Relaxed structures from a DFT study of these cases:
- B on Si's site with added H near the interface of HfO2 on Si(001)
- B on Si's site near the interface of HfO2 on Si(001)

They can include metastable forms and reference structures, such as a clean host or a free molecule. Learned potentials proposed many of the starting structures, and made any amorphous part.

A periodic cell (BH4Hf39O90Si103, charge -1), relaxed in r2SCAN:
237
Lattice="10.8885 0 0 0 10.8885 0 -0.3885 -0.5417 31.6355" pbc="T T T"
O 1.33 9.343 0.16
O 1.18 4.127 0.281
Si 7.631 8.371 0.394
Si 0.165 10.477 0.417
Si 5.347 10.7 0.439
Si 2.405 3.065 0.56
Si 7.442 3.175 0.747
Si 5.831 4.972 0.737
Si 10.867 5.179 0.669
Si 2.392 8.22 0.71
Si 1.239 1.301 1.707
Si 9.324 9.47 1.699
Si 6.529 1.33 1.846
Si 9.297 4.023 1.95
Si 3.972 4.107 1.938
Si 6.702 6.787 1.921
Si 3.922 9.504 1.909
Si 1.141 6.739 1.982
Si 8.009 -0.026 3.116
Si 2.548 0.011 3.228
Si 10.727 2.601 3.165
Si 5.28 8.117 3.248
Si 10.625 8.143 3.215
Si 5.213 2.654 3.294
Si 2.585 5.438 3.294
Si 8.049 5.463 3.341
Si 6.667 9.512 4.539
Si 9.351 1.294 4.551
Si 1.19 4.011 4.558
Si 6.6 4.058 4.613
Si 3.912 6.799 4.65
Si 1.157 9.488 4.562
Si 3.871 1.34 4.669
Si 9.407 6.795 4.692
Si 5.288 -0.045 5.931
Si 10.698 -0.045 5.936
Si 8.002 2.682 5.918
Si 2.542 2.741 6.013
Si 5.219 5.392 6.01
Si 10.806 5.411 5.985
Si 2.499 8.109 5.982
Si 7.989 8.161 5.956
Si 1.161 1.337 7.29
Si 6.62 1.343 7.297
Si 9.378 4.045 7.268
Si 6.621 6.79 7.291
Si 3.908 9.484 7.275
Si 9.369 9.479 7.325
Si 3.753 4.2 7.471
Si 1.349 6.617 7.464
Si 2.549 -0.028 8.615
Si 5.229 2.728 8.642
Si 8.013 5.422 8.608
Si 10.757 8.078 8.646
Si 7.989 -0.031 8.671
Si 10.761 2.747 8.659
B 2.556 5.414 8.669
Si 5.204 8.081 8.655
Si 1.338 4.2 9.869
Si 3.772 6.614 9.87
Si 3.886 1.326 9.999
Si 9.382 1.368 9.994
Si 6.649 4.077 9.968
Si 9.362 6.752 10.013
Si 1.211 9.488 9.98
Si 6.579 9.466 10
Si -0.13 -0.007 11.319
Si 2.531 2.726 11.325
Si 8.02 2.747 11.329
Si -0.115 5.395 11.336
Si 5.25 5.406 11.309
Si 2.575 8.095 11.299
Si 7.94 8.084 11.339
Si 5.225 -0.043 11.361
Si 6.583 1.421 12.609
Si 9.35 9.494 12.564
Si 1.2 1.35 12.743
Si 3.938 4.026 12.697
Si 9.395 4.062 12.745
Si 1.239 6.77 12.698
Si 3.877 9.453 12.74
Si 6.594 6.719 12.754
Si 7.987 0.041 13.795
Si 10.687 8.148 13.933
Si 2.543 -0.033 14.137
Si -0.121 2.726 14.146
Si 5.268 2.692 14.113
Si 2.646 5.409 14.07
Si 7.997 5.368 14.149
Si 5.218 8.077 14.117
Si 6.68 9.586 15.136
Si 9.244 1.319 15.284
Si 9.463 6.763 15.379
Si 1.12 9.427 15.398
Si 3.959 1.29 15.542
Si 1.316 4.09 15.504
Si 6.603 4.022 15.576
Si 3.921 6.718 15.621
Si 8.119 8.34 16.414
Si 10.331 10.602 16.541
Si 1.982 7.624 16.634
Si 5.554 -0.02 16.734
Si 0.334 5.868 16.696
Si 7.681 2.291 16.764
Si 2.918 2.957 16.877
Si 5.152 5.2 17.087
O 9.183 9.484 17.193
O 6.635 1.106 17.315
O 6.996 7.649 17.329
O 4.046 4.006 17.566
O 10.593 0.424 18.013
H 8.374 2.836 17.96
H 2.16 8.059 18.039
O 5.013 9.89 17.965
O -0.021 5.429 18.216
O 2.361 2.328 18.289
O 5.74 5.753 18.523
Hf 5.976 8.002 19.015
Hf 9.228 10.232 19.294
Hf 0.995 1.4 19.447
O 7.712 8.99 19.407
O 1.675 10.299 19.542
O 3.909 7.893 19.576
Hf 3.681 10.003 19.698
O 10.577 2.845 19.779
O 8.083 0.899 19.879
O 4.327 1.068 19.929
O 8.582 6.158 19.853
O 5.97 3.017 20.035
Hf 10.12 4.866 19.957
Hf 3.933 3.175 20.185
O 10.109 8.752 20.309
Hf 6.826 4.964 20.432
O 2.477 4.568 20.479
O 8.504 3.782 20.642
O 5.486 9.738 20.628
O 6.514 7.132 20.734
O 10.485 0.384 20.777
Hf 6.245 0.906 20.77
O 4.812 5.069 21.045
O 2.081 1.976 21.063
Hf 3.34 6.627 21.134
Hf 8.374 7.856 21.169
Hf 9.212 2.018 21.37
O 0.343 5.287 21.543
Hf 0.859 9.592 21.476
O 1.521 7.656 21.579
O 2.953 10.078 21.634
O 7.622 9.907 21.893
O 7.317 1.948 22.181
O 4.037 2.896 22.229
Hf 1.665 3.819 22.279
O 4.424 7.676 22.331
O 9.141 6.368 22.425
O 6.901 4.96 22.487
O 5.245 0.49 22.645
O -0.225 2.833 22.556
Hf 3.198 0.881 22.739
Hf 5.697 9.129 22.755
O 3.036 5.444 22.934
O 10.194 8.753 22.863
Hf 0.165 6.777 23.002
Hf 5.019 4.539 23.215
O 7.412 7.972 23.245
O 1.08 -0.226 23.258
O 9.222 0.778 23.408
O 2.041 2.273 23.681
Hf 8.623 9.763 23.72
Hf 7.839 6.018 24.02
Hf 0.211 1.493 24.09
Hf 6.795 1.499 24.095
O 0.867 5.053 24.065
O 1.648 7.742 24.348
O 5.989 3.255 24.386
O 6.672 10.367 24.433
O 3.311 -0.235 24.493
O 5.732 6 24.518
O 9.943 6.668 24.846
O 4.971 8.601 24.761
Hf 2.623 6.002 24.956
O 3.671 4.249 25.098
O 8.551 4.43 25.223
Hf 1.666 9.59 25.271
O 0.258 2.874 25.546
O 5.14 1.351 25.608
O 8.859 9.626 25.713
O 0.733 0.415 25.796
O 7.997 1.523 25.774
Hf 10.523 4.818 25.778
O 7.66 7.057 25.843
Hf 4.789 10.287 25.902
Hf 5.684 7.267 26.104
Hf 4.386 3.005 26.421
O 3.671 6.842 26.495
O 1.421 5.675 26.558
Hf 9.421 7.784 26.579
O 0.354 8.726 26.726
O 3.059 9.506 26.79
Hf 7.809 3.292 26.863
O 5.95 4.187 26.905
O 6.232 9.206 27.059
Hf 8.016 -0.133 27.326
Hf 0.488 1.836 27.367
O 2.519 2.701 27.357
O 9.787 3.394 27.366
O 9.901 6.005 27.521
O 9.828 0.507 27.871
O 4.506 0.328 27.955
O 7.108 1.701 28.037
Hf 2.36 6.681 28.136
O 6.13 6.735 28.118
O 8.912 8.91 28.224
O 1.443 0.231 28.555
O 3.692 5.287 28.684
Hf -0.063 9.734 28.708
O 4.747 2.952 28.784
O 7.838 4.329 28.752
Hf 3.13 9.943 28.824
Hf 5.869 4.893 28.899
Hf 10.106 4.637 29.035
O 1.641 8.474 29.002
O 0.541 2.985 29.1
O 6.94 -0.45 29.203
Hf 2.516 3.624 29.176
O 1.218 5.378 29.193
O 4.359 8.417 29.223
Hf 6.349 8.477 29.199
Hf 5.648 1.167 29.3
O 7.479 7.351 30.496
O 10.224 10.254 30.53
O 4.418 -0.057 30.642
O 2.777 2.427 30.754
O 5.375 4.874 30.812
H 7.256 2.299 30.896
O 9.78 5.113 30.926
H 2.669 7.009 31.19
O 6.067 9 31.575

A periodic cell (BH4Hf39O90Si103, net moment 1 μB), relaxed in r2SCAN:
237
Lattice="10.8885 0 0 0 10.8885 0 -0.3885 -0.5417 31.6355" pbc="T T T"
O 1.337 9.348 0.163
O 1.179 4.127 0.289
Si 7.637 8.376 0.393
Si 0.167 10.477 0.41
Si 5.357 10.707 0.436
Si 2.406 3.066 0.555
Si 7.448 3.178 0.743
Si 5.835 4.973 0.731
Si 10.865 5.181 0.663
Si 2.398 8.222 0.703
Si 1.239 1.303 1.7
Si 9.329 9.472 1.698
Si 6.534 1.336 1.847
Si 9.297 4.026 1.948
Si 3.975 4.108 1.932
Si 6.705 6.789 1.915
Si 3.928 9.508 1.902
Si 1.143 6.741 1.973
Si 8.014 -0.023 3.112
Si 2.55 0.012 3.22
Si 10.729 2.601 3.158
Si 5.283 8.12 3.24
Si 10.629 8.145 3.21
Si 5.216 2.658 3.291
Si 2.587 5.44 3.284
Si 8.05 5.466 3.338
Si 9.354 1.297 4.543
Si 1.192 4.012 4.546
Si 6.669 9.515 4.531
Si 6.601 4.061 4.607
Si 3.913 6.802 4.637
Si 1.16 9.489 4.553
Si 3.871 1.342 4.659
Si 9.41 6.797 4.684
Si 5.289 -0.042 5.925
Si 10.7 -0.044 5.932
Si 8.003 2.684 5.914
Si 2.542 2.745 6.006
Si 5.218 5.396 6.005
Si 10.808 5.411 5.979
Si 2.502 8.11 5.977
Si 7.99 8.164 5.952
Si 1.163 1.339 7.279
Si 6.621 1.344 7.287
Si 9.38 4.046 7.257
Si 6.622 6.792 7.28
Si 3.91 9.485 7.263
Si 9.37 9.481 7.316
Si 1.352 6.616 7.45
Si 3.75 4.204 7.457
Si 2.549 -0.027 8.613
Si 5.228 2.731 8.637
Si 8.013 5.423 8.606
Si 10.758 8.079 8.643
Si 7.988 -0.028 8.67
Si 10.762 2.749 8.657
B 2.555 5.414 8.677
Si 5.204 8.083 8.652
Si 1.338 4.2 9.86
Si 3.772 6.616 9.859
Si 3.886 1.331 9.987
Si 9.383 1.37 9.985
Si 6.646 4.079 9.957
Si 9.364 6.752 10.003
Si 1.211 9.488 9.971
Si 6.579 9.467 9.992
Si -0.132 -0.006 11.32
Si 2.53 2.726 11.331
Si 8.018 2.749 11.33
Si -0.117 5.394 11.341
Si 5.249 5.408 11.312
Si 2.574 8.096 11.301
Si 7.94 8.085 11.342
Si 5.223 -0.042 11.363
Si 6.58 1.422 12.601
Si 9.352 9.492 12.559
Si 1.199 1.348 12.74
Si 3.939 4.027 12.691
Si 9.392 4.062 12.741
Si 1.242 6.766 12.692
Si 3.875 9.455 12.734
Si 6.596 6.72 12.75
Si 7.987 0.04 13.803
Si 10.687 8.146 13.937
Si 2.541 -0.034 14.141
Si -0.125 2.725 14.146
Si 5.272 2.692 14.117
Si 2.646 5.407 14.078
Si 5.215 8.078 14.119
Si 7.993 5.368 14.154
Si 6.671 9.589 15.13
Si 9.241 1.324 15.286
Si 9.458 6.763 15.376
Si 1.118 9.426 15.398
Si 3.957 1.293 15.529
Si 1.307 4.089 15.496
Si 6.601 4.025 15.576
Si 3.919 6.721 15.619
Si 8.108 8.342 16.422
Si 10.326 10.602 16.546
Si 1.98 7.626 16.638
Si 5.548 -0.02 16.739
Si 0.329 5.867 16.702
Si 7.68 2.294 16.772
Si 2.91 2.954 16.875
Si 5.146 5.201 17.09
O 9.176 9.483 17.182
O 6.631 1.108 17.303
O 6.981 7.647 17.321
O 4.037 4.008 17.538
O 10.589 0.418 18.012
H 8.37 2.836 17.969
H 2.162 8.061 18.042
O 5.002 9.89 17.953
O -0.022 5.42 18.213
O 2.35 2.313 18.269
O 5.731 5.75 18.521
Hf 5.973 7.995 19.031
Hf 9.228 10.228 19.301
O 7.716 8.98 19.398
Hf 0.997 1.396 19.456
O 1.672 10.292 19.538
O 3.906 7.885 19.572
Hf 3.676 9.998 19.702
O 10.575 2.838 19.774
O 8.58 6.148 19.846
O 8.083 0.895 19.873
O 4.333 1.058 19.926
O 5.977 3.011 20.03
Hf 10.117 4.857 19.963
Hf 3.944 3.165 20.214
O 10.111 8.743 20.304
Hf 6.831 4.951 20.444
O 2.481 4.556 20.48
O 5.489 9.72 20.616
O 8.508 3.775 20.654
O 6.516 7.122 20.737
O 10.485 0.377 20.776
Hf 6.249 0.886 20.773
O 2.088 1.969 21.063
O 4.816 5.058 21.052
Hf 3.337 6.616 21.137
Hf 8.38 7.849 21.17
Hf 9.21 2.007 21.379
O 0.346 5.28 21.541
Hf 0.859 9.581 21.477
O 1.522 7.647 21.578
O 2.953 10.069 21.631
O 7.622 9.902 21.884
O 7.312 1.936 22.181
O 4.049 2.879 22.242
Hf 1.662 3.812 22.284
O 4.423 7.668 22.327
O 9.141 6.357 22.418
O 6.904 4.948 22.492
O 5.243 0.467 22.642
O -0.224 2.826 22.555
Hf 3.196 0.865 22.748
Hf 5.698 9.116 22.758
O 3.036 5.436 22.933
O 10.19 8.744 22.854
Hf 0.164 6.77 23.002
Hf 5.022 4.533 23.225
O 7.416 7.968 23.241
O 1.081 -0.235 23.256
O 9.225 0.772 23.399
O 2.04 2.265 23.68
Hf 8.623 9.759 23.719
Hf 7.842 6.013 24.021
Hf 0.211 1.484 24.092
Hf 6.791 1.492 24.097
O 0.865 5.045 24.061
O 1.644 7.734 24.347
O 5.997 3.252 24.396
O 6.676 10.359 24.433
O 3.308 -0.248 24.495
O 5.734 5.997 24.516
O 9.94 6.661 24.842
O 4.972 8.594 24.757
Hf 2.622 5.995 24.955
O 3.672 4.242 25.095
O 8.55 4.425 25.218
Hf 1.665 9.579 25.275
O 0.257 2.865 25.545
O 5.133 1.344 25.597
O 8.868 9.621 25.708
O 0.732 0.404 25.796
O 8 1.517 25.768
Hf 10.521 4.808 25.775
O 7.658 7.052 25.842
Hf 4.791 10.28 25.901
Hf 5.682 7.26 26.104
Hf 4.384 2.997 26.418
O 3.667 6.835 26.494
O 1.417 5.664 26.553
Hf 9.418 7.776 26.577
O 0.357 8.713 26.734
O 3.062 9.494 26.791
Hf 7.804 3.29 26.855
O 5.944 4.186 26.903
O 6.235 9.201 27.054
Hf 8.018 -0.134 27.319
Hf 0.487 1.829 27.367
O 2.516 2.697 27.354
O 9.782 3.386 27.362
O 9.899 5.996 27.517
O 4.504 0.327 27.948
O 9.828 0.499 27.871
O 7.104 1.699 28.024
Hf 2.346 6.672 28.129
O 6.128 6.733 28.117
O 8.907 8.902 28.221
O 1.442 0.224 28.555
O 7.833 4.325 28.748
O 3.685 5.288 28.686
Hf -0.062 9.726 28.704
O 4.743 2.952 28.782
Hf 3.132 9.935 28.818
Hf 5.865 4.891 28.893
Hf 10.097 4.628 29.03
O 1.648 8.467 29.005
O 0.537 2.979 29.098
O 6.944 -0.447 29.198
Hf 2.512 3.622 29.17
O 1.209 5.372 29.191
O 4.38 8.435 29.24
Hf 6.365 8.477 29.19
Hf 5.646 1.165 29.29
O 7.488 7.355 30.499
O 10.22 10.246 30.527
O 4.428 -0.041 30.65
O 2.776 2.428 30.753
O 5.374 4.874 30.81
H 7.272 2.297 30.898
O 9.773 5.108 30.924
H 2.675 7.009 31.186
O 6.081 9.011 31.588

A periodic cell (BH4Hf39O90Si103, charge +1), relaxed in r2SCAN:
237
Lattice="10.8885 0 0 0 10.8885 0 -0.3885 -0.5417 31.6355" pbc="T T T"
O 1.34 9.346 0.166
O 1.176 4.122 0.298
Si 7.642 8.379 0.391
Si 0.169 10.475 0.405
Si 5.364 10.713 0.435
Si 2.408 3.065 0.55
Si 7.454 3.179 0.742
Si 5.839 4.972 0.727
Si 10.865 5.181 0.659
Si 2.405 8.22 0.697
Si 1.243 1.301 1.693
Si 9.334 9.471 1.696
Si 6.539 1.339 1.848
Si 9.298 4.027 1.947
Si 3.98 4.106 1.927
Si 6.709 6.789 1.912
Si 3.932 9.51 1.896
Si 1.148 6.741 1.966
Si 8.018 -0.024 3.11
Si 2.553 0.012 3.215
Si 10.734 2.6 3.153
Si 5.286 8.12 3.235
Si 10.634 8.144 3.206
Si 5.219 2.66 3.29
Si 2.591 5.439 3.278
Si 8.05 5.466 3.338
Si 9.357 1.297 4.536
Si 1.193 4.012 4.535
Si 1.163 9.489 4.545
Si 6.67 9.515 4.524
Si 6.602 4.063 4.604
Si 3.916 6.803 4.627
Si 3.872 1.343 4.651
Si 9.412 6.798 4.677
Si 5.29 -0.042 5.922
Si 10.703 -0.044 5.931
Si 8.005 2.683 5.913
Si 2.542 2.746 6.003
Si 5.219 5.399 6.005
Si 10.811 5.409 5.976
Si 2.505 8.11 5.975
Si 7.992 8.165 5.95
Si 9.381 4.048 7.249
Si 1.163 1.342 7.27
Si 6.62 1.346 7.279
Si 6.621 6.795 7.273
Si 3.91 9.488 7.255
Si 9.37 9.484 7.309
Si 3.746 4.209 7.447
Si 1.353 6.616 7.44
Si 2.549 -0.025 8.614
Si 5.227 2.734 8.635
Si 8.012 5.424 8.607
Si 10.759 8.08 8.643
Si 7.987 -0.026 8.671
Si 10.762 2.752 8.659
B 2.554 5.415 8.686
Si 5.204 8.086 8.653
Si 6.639 4.083 9.95
Si 1.335 4.203 9.854
Si 3.77 6.621 9.852
Si 3.882 1.338 9.979
Si 9.38 1.375 9.978
Si 9.362 6.756 9.996
Si 1.207 9.491 9.965
Si 6.576 9.472 9.987
Si -0.136 -0.003 11.323
Si 2.527 2.729 11.338
Si 8.014 2.752 11.332
Si -0.121 5.397 11.347
Si 5.247 5.414 11.316
Si 2.571 8.1 11.305
Si 7.938 8.091 11.347
Si 5.22 -0.037 11.367
Si 6.576 1.427 12.597
Si 9.351 9.494 12.559
Si 1.194 1.351 12.738
Si 3.937 4.032 12.686
Si 9.386 4.066 12.738
Si 6.594 6.725 12.748
Si 1.24 6.767 12.688
Si 3.869 9.46 12.729
Si 7.984 0.044 13.814
Si 10.685 8.15 13.946
Si 2.536 -0.032 14.145
Si -0.132 2.728 14.149
Si 5.273 2.697 14.123
Si 2.643 5.411 14.084
Si 5.209 8.082 14.123
Si 7.987 5.372 14.161
Si 6.657 9.595 15.127
Si 9.237 1.333 15.291
Si 9.45 6.768 15.375
Si 1.114 9.43 15.403
Si 3.953 1.3 15.517
Si 1.296 4.095 15.487
Si 6.597 4.031 15.579
Si 3.914 6.728 15.618
Si 8.094 8.349 16.436
Si 10.318 -0.282 16.555
Si 1.978 7.632 16.644
Si 5.54 -0.014 16.747
Si 0.323 5.873 16.71
Si 7.676 2.302 16.784
Si 2.898 2.957 16.873
Si 5.138 5.206 17.097
O 9.165 9.487 17.174
O 6.625 1.114 17.295
O 6.96 7.651 17.313
O 4.023 4.013 17.516
O 4.988 9.896 17.944
O 10.582 0.417 18.015
H 8.363 2.842 17.982
H 2.172 8.058 18.047
O 2.328 2.298 18.244
O -0.023 5.414 18.213
O 5.719 5.751 18.522
Hf 5.968 7.993 19.05
Hf 9.226 10.229 19.312
O 7.719 8.973 19.391
Hf 0.998 1.397 19.467
O 1.667 10.29 19.535
O 3.903 7.884 19.571
Hf 3.67 9.998 19.708
O 10.573 2.836 19.773
O 8.577 6.141 19.84
O 8.082 0.896 19.871
O 4.339 1.056 19.923
O 5.984 3.012 20.027
Hf 10.114 4.854 19.973
Hf 3.957 3.162 20.245
O 10.113 8.739 20.301
O 2.488 4.55 20.484
Hf 6.836 4.944 20.459
O 5.492 9.709 20.605
O 8.513 3.773 20.67
O 6.519 7.117 20.744
O 10.484 0.374 20.778
Hf 6.251 0.873 20.778
O 2.095 1.968 21.064
O 4.82 5.052 21.063
Hf 3.335 6.611 21.142
Hf 8.387 7.847 21.174
Hf 9.209 2.001 21.39
O 0.35 5.279 21.541
Hf 0.857 9.576 21.48
O 1.524 7.644 21.579
O 2.952 10.065 21.631
O 7.627 9.899 21.875
O 7.307 1.93 22.184
O 4.062 2.867 22.257
Hf 1.66 3.811 22.291
O 4.423 7.666 22.326
O 9.142 6.352 22.413
O 6.909 4.939 22.501
O 5.241 0.45 22.64
O -0.222 2.824 22.555
Hf 3.195 0.855 22.76
O 10.189 8.74 22.849
Hf 5.7 9.109 22.762
O 3.037 5.432 22.935
Hf 0.164 6.767 23.005
Hf 5.025 4.532 23.238
O 7.423 7.967 23.241
O 1.083 -0.238 23.256
O 9.229 0.771 23.394
O 2.04 2.262 23.681
Hf 8.624 9.759 23.721
Hf 7.846 6.013 24.024
Hf 0.211 1.481 24.096
Hf 6.789 1.491 24.102
O 0.866 5.041 24.061
O 1.641 7.731 24.347
O 6.002 3.253 24.413
O 6.683 10.356 24.432
O 3.306 -0.256 24.5
O 5.737 5.998 24.517
O 9.939 6.659 24.84
O 4.975 8.592 24.755
Hf 2.622 5.993 24.957
O 3.674 4.242 25.094
O 8.552 4.423 25.217
Hf 1.663 9.574 25.28
O 0.258 2.862 25.547
O 5.131 1.338 25.589
O 8.877 9.62 25.707
O 0.732 0.4 25.797
O 8.005 1.516 25.765
Hf 10.521 4.804 25.774
O 7.659 7.051 25.843
Hf 4.793 10.275 25.902
Hf 5.682 7.258 26.106
Hf 4.388 2.995 26.415
O 3.667 6.833 26.494
O 1.417 5.659 26.552
Hf 9.418 7.773 26.579
O 0.36 8.706 26.741
O 3.064 9.487 26.793
Hf 7.804 3.291 26.852
O 5.943 4.189 26.904
O 6.238 9.2 27.053
Hf 8.022 -0.132 27.316
Hf 0.489 1.828 27.369
O 2.518 2.696 27.35
O 9.781 3.384 27.362
O 9.9 5.992 27.515
O 4.503 0.327 27.943
O 9.83 0.497 27.872
O 7.102 1.7 28.017
Hf 2.339 6.669 28.126
O 6.129 6.734 28.118
O 8.906 8.9 28.221
O 1.444 0.222 28.556
O 7.833 4.324 28.747
O 3.683 5.292 28.688
Hf -0.06 9.723 28.7
O 4.742 2.954 28.781
Hf 3.133 9.932 28.814
Hf 5.865 4.892 28.89
Hf 10.096 4.625 29.027
O 1.653 8.464 29.01
O 0.539 2.978 29.098
O 6.947 -0.443 29.196
Hf 2.515 3.622 29.164
O 1.207 5.37 29.193
Hf 6.376 8.48 29.183
Hf 5.645 1.166 29.281
O 4.396 8.45 29.255
O 7.494 7.357 30.501
O 10.219 10.243 30.527
O 4.438 -0.027 30.658
O 2.778 2.431 30.752
O 5.373 4.875 30.811
H 7.288 2.295 30.902
O 9.77 5.106 30.925
H 2.686 7.006 31.184
O 6.092 9.018 31.602

A periodic cell (BH4Hf39O90Si103, charge -1), relaxed in HSE06:
237
Lattice="10.8885 0 0 0 10.8885 0 -0.3885 -0.5417 31.6355" pbc="T T T"
O 1.337 9.352 0.189
O 1.175 4.123 0.315
Si 7.632 8.386 0.414
Si 0.171 10.483 0.426
Si 5.358 10.712 0.457
Si 2.404 3.069 0.581
Si 10.867 5.182 0.681
Si 2.394 8.23 0.741
Si 7.442 3.183 0.786
Si 5.836 4.975 0.756
Si 1.238 1.307 1.724
Si 9.328 9.48 1.713
Si 6.53 1.335 1.876
Si 6.702 6.796 1.934
Si 3.927 9.518 1.928
Si 9.299 4.034 1.97
Si 3.974 4.112 1.954
Si 1.139 6.742 1.998
Si 8.014 -0.021 3.132
Si 2.548 0.019 3.243
Si 10.728 2.606 3.178
Si 10.623 8.149 3.227
Si 5.21 2.659 3.31
Si 2.586 5.442 3.305
Si 5.28 8.124 3.261
Si 8.047 5.473 3.354
Si 6.669 9.516 4.549
Si 9.352 1.301 4.562
Si 1.192 4.014 4.567
Si 6.599 4.065 4.621
Si 1.157 9.491 4.57
Si 3.869 1.346 4.683
Si 3.912 6.805 4.658
Si 9.406 6.802 4.704
Si 5.288 -0.041 5.935
Si 10.698 -0.042 5.941
Si 8 2.687 5.922
Si 2.54 2.747 6.021
Si 5.217 5.396 6.015
Si 10.807 5.415 5.989
Si 2.497 8.112 5.987
Si 7.987 8.166 5.964
Si 1.16 1.34 7.293
Si 6.619 1.347 7.298
Si 9.377 4.049 7.267
Si 6.619 6.793 7.292
Si 3.907 9.486 7.275
Si 9.369 9.483 7.328
Si 3.75 4.205 7.474
Si 1.349 6.618 7.465
Si 2.548 -0.026 8.611
Si 5.226 2.731 8.639
Si 8.011 5.424 8.604
Si 10.756 8.078 8.643
Si 7.987 -0.027 8.669
Si 10.758 2.75 8.656
B 2.553 5.416 8.668
Si 5.2 8.082 8.652
Si 1.336 4.202 9.86
Si 3.768 6.615 9.863
Si 3.885 1.327 9.991
Si 9.379 1.371 9.988
Si 6.648 4.079 9.96
Si 9.36 6.753 10.006
Si 1.209 9.489 9.973
Si 6.576 9.468 9.992
Si -0.134 -0.007 11.308
Si 2.526 2.725 11.31
Si 8.018 2.749 11.318
Si -0.118 5.394 11.325
Si 5.247 5.407 11.297
Si 2.572 8.096 11.288
Si 7.936 8.084 11.325
Si 5.222 -0.043 11.351
Si 9.344 9.492 12.548
Si 6.58 1.421 12.594
Si 1.197 1.349 12.728
Si 3.933 4.023 12.677
Si 9.392 4.062 12.732
Si 6.592 6.72 12.738
Si 1.236 6.77 12.682
Si 3.873 9.452 12.727
Si 7.982 0.037 13.776
Si 10.682 8.146 13.912
Si 2.641 5.405 14.046
Si 2.538 -0.034 14.12
Si -0.124 2.724 14.127
Si 5.263 2.691 14.09
Si 7.993 5.37 14.129
Si 5.214 8.074 14.098
Si 6.674 9.584 15.117
Si 9.243 1.313 15.26
Si 9.459 6.764 15.358
Si 1.113 9.421 15.375
Si 3.956 1.29 15.515
Si 6.595 4.024 15.548
Si 1.313 4.089 15.479
Si 3.917 6.709 15.59
Si 8.116 8.344 16.395
Si 10.326 10.597 16.526
Si 1.977 7.613 16.598
Si 5.547 -0.019 16.712
Si 7.675 2.29 16.723
Si 0.326 5.862 16.671
Si 2.916 2.956 16.85
Si 5.145 5.197 17.063
O 9.179 9.485 17.177
O 6.63 1.11 17.274
O 6.997 7.665 17.317
O 4.04 4.005 17.529
H 8.365 2.829 17.922
O 10.596 0.412 17.997
H 2.174 8.044 18.002
O 5.009 9.906 17.953
O -0.036 5.424 18.188
O 2.353 2.32 18.252
O 5.733 5.753 18.496
Hf 5.981 8.001 19.005
Hf 9.23 10.229 19.283
Hf 1.002 1.398 19.429
O 7.72 8.98 19.407
O 1.684 10.305 19.534
O 3.914 7.903 19.57
Hf 3.691 10.009 19.696
O 10.583 2.841 19.771
O 8.086 0.888 19.881
O 4.333 1.074 19.941
Hf 10.126 4.861 19.939
O 8.59 6.151 19.861
O 5.971 3.016 20.052
Hf 3.94 3.179 20.201
O 10.108 8.758 20.308
Hf 6.833 4.96 20.438
O 2.487 4.577 20.482
O 8.512 3.778 20.628
O 5.492 9.743 20.623
O 6.52 7.121 20.714
O 10.493 0.385 20.756
Hf 6.25 0.905 20.777
O 2.09 1.99 21.044
O 4.819 5.069 21.047
Hf 3.347 6.631 21.132
Hf 8.375 7.852 21.162
Hf 9.22 2.015 21.358
O 0.341 5.284 21.533
Hf 0.86 9.592 21.467
O 1.523 7.657 21.575
O 2.95 10.084 21.623
O 7.619 9.898 21.897
O 7.332 1.935 22.187
O 4.032 2.903 22.234
Hf 1.665 3.822 22.273
O 4.431 7.681 22.323
O 9.145 6.374 22.429
O -0.22 2.827 22.548
O 6.905 4.957 22.489
O 5.245 0.491 22.645
Hf 3.195 0.879 22.732
Hf 5.702 9.13 22.757
O 3.042 5.453 22.931
O 10.201 8.754 22.859
Hf 0.166 6.778 22.997
Hf 5.02 4.546 23.217
O 7.415 7.968 23.239
O 1.091 -0.224 23.25
O 9.242 0.765 23.404
O 2.04 2.272 23.666
Hf 8.624 9.76 23.716
Hf 7.846 6.017 24.023
Hf 0.216 1.492 24.083
Hf 6.785 1.498 24.098
O 0.873 5.058 24.06
O 1.646 7.741 24.347
O 5.969 3.247 24.387
O 6.677 10.366 24.425
O 3.32 -0.242 24.486
O 5.748 5.996 24.522
O 9.946 6.659 24.846
O 4.984 8.595 24.765
Hf 2.622 6.005 24.951
O 3.677 4.26 25.091
O 8.557 4.427 25.232
Hf 1.673 9.593 25.264
O 0.26 2.869 25.543
O 5.14 1.344 25.615
O 8.859 9.617 25.709
O 0.746 0.417 25.786
O 7.989 1.52 25.774
Hf 10.528 4.814 25.777
O 7.668 7.055 25.843
Hf 4.796 10.279 25.9
Hf 5.695 7.261 26.111
Hf 4.394 3.01 26.407
O 3.674 6.837 26.492
O 1.428 5.674 26.554
Hf 9.433 7.781 26.573
O 0.356 8.734 26.72
O 3.066 9.509 26.783
Hf 7.823 3.285 26.876
O 5.96 4.168 26.917
O 6.234 9.192 27.059
Hf 8.033 -0.14 27.328
Hf 0.504 1.832 27.362
O 2.535 2.698 27.356
O 9.803 3.396 27.366
O 9.915 6.001 27.52
O 9.845 0.502 27.866
O 4.524 0.309 27.96
O 7.134 1.69 28.048
Hf 2.369 6.664 28.131
O 6.132 6.725 28.128
O 8.931 8.91 28.218
O 1.455 0.223 28.55
O 3.703 5.272 28.684
Hf -0.051 9.731 28.707
O 4.758 2.936 28.795
O 7.847 4.321 28.751
Hf 3.139 9.934 28.811
Hf 5.873 4.876 28.91
Hf 10.122 4.632 29.036
O 1.654 8.463 28.986
O 0.556 2.98 29.09
O 6.953 -0.463 29.195
Hf 2.528 3.612 29.181
O 1.234 5.364 29.191
O 4.369 8.423 29.235
Hf 6.353 8.47 29.202
Hf 5.665 1.152 29.299
O 7.476 7.368 30.518
O 10.247 10.247 30.535
O 4.447 -0.043 30.658
O 2.767 2.437 30.775
O 5.391 4.852 30.825
H 7.26 2.302 30.938
O 9.799 5.102 30.928
H 2.671 7.02 31.223
O 6.075 9.014 31.604
